Calculated properties

We ran G0W0 with the Wannier-Mott model (from r2SCAN) on LiInSe2 in Pna21 and found that its lowest direct excitonic transition energy from G₀W₀ and the Bethe–Salpeter equation is 3.06 eV.